First-principles data

At the r2SCAN meta-GGA level, the boron interstitial in zirconium carbide (ZrC) in Fm-3m (P_B2H6 = P_H2 = 1 bar, solid solution only, compounds not considered) (remark: not checked against measurements) shows a common logarithm of the equilibrium B-to-host atom ratio in solid solution at 100 °C of -27.9, a common logarithm of the equilibrium B-to-host atom ratio in solid solution at 400 °C of -13.0 and a common logarithm of the equilibrium B-to-host atom ratio in solid solution at 800 °C of -5.9.